Simulation summary

Q: What does r²SCAN+D3(BJ) give for C substituting for B (6-fold site) in ZrIr3B4 (P63/m) (1 in 16)?
A: The substitution energy is 2.61 eV.

Q: What does r2SCAN give for Al_{Ge} (next to 3 Ge and 1 Sn) in Ge4Si3Sn7 (Cm) (on 1 of 12 sublattice sites)?
A: The substitution energy is -0.12 eV.

Task: estimate the PBEsol result for As_{In} in ε-indium sulfide (on 1 of 12 sublattice sites).
Answer: substitution energy 1.42 eV

Task: estimate the r2SCAN result for Au substituting for Al in AlSb (F-43m) (1 in 27).
Answer: substitution energy 1.58 eV

Q: What does r²SCAN+rVV10 give for Ir_{Ti} in karrooite (magnesium dititanate) (on 1 of 12 sublattice sites)?
A: The substitution energy is 8.87 eV.

Q: What does r2SCAN give for Se_{Te} in Be2CuGaTe4 (I-42m) (on 1 of 16 sublattice sites)?
A: The substitution energy is -0.50 eV.

Q: What does PET-OMAD-S (machine-learned potential) give for Ge_{Al} in AlCuSTe (I2_12_12_1) (on 1 of 8 sublattice sites)?
A: The substitution energy is 1.79 eV.

Task: estimate the PBEsol result for Ge_{Ti} in NiAs-type titanium monoselenide (on 1 of 18 sublattice sites).
Answer: substitution energy 3.37 eV

Q: What does BLYP give for In substituting for Al (site 2 of 2) in D022 TaAl3 (I4/mmm) (1 in 27) (remark: doubtful: it includes the strain energy of another functional's geometry)?
A: The substitution energy is 1.40 eV.

Task: estimate the HSE06 result for Mn_{Mg} in MgTi (P4/nmm) (on 1 of 18 sublattice sites) (remark: doubtful: it includes the strain energy of another functional's geometry).
Answer: substitution energy -0.14 eV

Task: estimate the HSE06 result for Se_{S} in PRuS (P2_1/c) (on 1 of 12 sublattice sites).
Answer: substitution energy 0.53 eV

Q: What does SevenNet-0 (machine-learned potential) give for Hg_{In} (next to 3 In and 6 La) in Co2In4La3 (P3) (on 1 of 12 sublattice sites) (remark: doubtful: it relaxed to a cell whose proportions differ from the given one's by over 8%)?
A: The substitution energy is -0.14 eV.

Q: What does r2SCAN give for Cl substituting for Te in MgPd5Te (P4/mmm) (1 in 4)?
A: The substitution energy is 1.56 eV.

Task: estimate the PBEsol result for Nb_{Ir} in iridium (I4/mmm) (on 1 of 36 sublattice sites).
Answer: substitution energy -2.04 eV

Task: estimate the PET-OMAD-S (machine-learned potential) result for Ga_{Pb} (site 4 of 4) in Pb4S3Se3Sn2 (P1) (on 1 of 8 sublattice sites).
Answer: substitution energy 0.64 eV

Task: estimate the HSE06 result for Ag substituting for Rh in ScRh2Ni (P4/mmm) (1 in 16) (remark: doubtful: it includes the strain energy of another functional's geometry).
Answer: substitution energy 0.97 eV

Q: What does PBEsol give for Sb_{P} (site 6 of 6) in AsGa3In4P6 (Imm2) (on 1 of 12 sublattice sites)?
A: The substitution energy is 0.68 eV.

Q: What does r²SCAN+SOC give for Pb_{Ge} (site 3 of 4) in CGeSi (P1) (on 1 of 8 sublattice sites) (remark: doubtful: it includes the strain energy of another functional's geometry)?
A: The substitution energy is 1.40 eV.

Q: What does r²SCAN+SOC give for Al_{B} in BBaIr2P (I4mm) (on 1 of 5 sublattice sites)?
A: The substitution energy is -0.29 eV.

Q: What does GAM give for Nb_{Hf} (14-fold site) in AuFe2Hf5 (I4/mcm) (on 1 of 20 sublattice sites) (remark: doubtful: it includes the strain energy of another functional's geometry)?
A: The substitution energy is 0.56 eV.

Task: estimate the PET-OMat-S (machine-learned potential) result for In_{Mg} in Cu2Mg2Sn2Sr (R-3m) (on 1 of 8 sublattice sites).
Answer: substitution energy 0.69 eV

Q: What does HSE06 give for Si substituting for Ge in Zr3CuAl3Ge2 (P-62m) (1 in 6)?
A: The substitution energy is -0.14 eV.

Task: estimate the r2SCAN result for O substituting for N (site 5 of 6) in TaMo7N8 (Cm) (1 in 16).
Answer: substitution energy -1.35 eV

Task: estimate the PBEsol result for O_{N} (site 4 of 4) in N3Nb2Ta (P-3m1) (on 1 of 24 sublattice sites).
Answer: substitution energy -0.64 eV